Calculated properties

PW6B95-D3(BJ)//ωB97X-D3(BJ) predicts that the gas-phase ligand exchange V(N(CH3)2)4 + AlCl3 → V(N(CH3)2)3Cl + Al(N(CH3)2)Cl2 (remark: not checked against measurements) has a reaction enthalpy at 298 K of -31.4 kJ/mol.
PBE0-D3(BJ)//ωB97X-D3(BJ) gives the gas-phase abstraction Ti(CH3CH(CH3)O)4 + OH → Ti(CH3CH(CH3)O)3(CH3C(CH3)O) + H2O (remark: the same calculation in ωB97M-V missed its lab check on transition metals' reaction enthalpies) a reaction enthalpy at 298 K of -119.8 kJ/mol.
PBE0-D3(BJ)//ωB97X-D3(BJ) predicts that the gas-phase protolysis Al(N(CH₃)₂)3 + N₂H₄ → Al(N(CH₃)₂)2(NH₂NH) + HN(CH₃)₂ has a reaction enthalpy at 298 K of 2.8 kJ/mol.
ωB97M-V//ωB97X-D3(BJ) predicts that the gas-phase insertion Ti(CH3)2Cp2 + SiF2 → Ti(SiF2CH3)(CH3)Cp2 (remark: this method missed its lab check on transition metals' reaction enthalpies) has a reaction enthalpy at 298 K of -213.5 kJ/mol, a Gibbs energy of reaction at 100 °C and 1 bar of -144.8 kJ/mol, a Gibbs energy of reaction at 200 °C and 1 bar of -126.2 kJ/mol, a Gibbs energy of reaction at 300 °C and 1 bar of -107.8 kJ/mol and a Gibbs energy of reaction at 400 °C and 1 bar of -89.5 kJ/mol.
PW6B95-D3(BJ)//ωB97X-D3(BJ) gives the gas-phase proton-transfer reaction MoBr₄ + CH₃OH → Mo(CH₃O)Br₃ + HBr (remark: the same calculation in ωB97M-V missed its lab check on transition metals' reaction enthalpies) a reaction enthalpy at 298 K of 25.5 kJ/mol.
PW6B95-D3(BJ)//ωB97X-D3(BJ) predicts that the gas-phase ligand-exchange pathway from SiH(CH₃)₃ + SiH₃N(CH₃)₂ to SiH(CH₃)₂(N(CH₃)₂) + SiH₃CH₃ (remark: not checked against measurements) has a reaction enthalpy at 298 K of -5.7 kJ/mol.
r²SCAN-D4//ωB97X-D3(BJ) gives the gas-phase protolysis Sb(N(CH₃)₂)3 + HCOOH → Sb(N(CH₃)₂)2(HCOO) + HN(CH₃)₂ a reaction enthalpy at 298 K of -54.5 kJ/mol.
r²SCAN-D4//ωB97X-D3(BJ) predicts that the bimolecular gas-phase abstraction step NH₂ + IrH(PF₃)₄ → NH₃ + Ir(PF₃)₄ (remark: the same calculation in ωB97M-V missed its lab check on transition metals' reaction enthalpies; strong spin-orbit coupling is left out) has a reaction enthalpy at 298 K of -96.2 kJ/mol.